Formula & Symmetry & Case & Method & Result \\
\hline
LaRuIrP2 & I-4m2 & - & DFT-r2SCAN & cell volume per atom 18.0 Å³ per atom \\
RhPt3Al4 & R3 & zinc replacing aluminum (next to 6 Al, 5 Pt and 2 Rh), 1 in 16 & DFT-HSE06 & near-Fermi-level density of states (DOS, window half-width ≈ 0.4 eV) 0.369 states/eV per atom \\
NiC2N2SeS & Cm & - & mBJ & magnetization M 0.29 μB per atom \\
Hf2C & Fd-3m & niobium replacing hafnium, 1 in 32 & DFT-HSE06 & calculated energy gap between occupied and unoccupied states 0.000 eV \\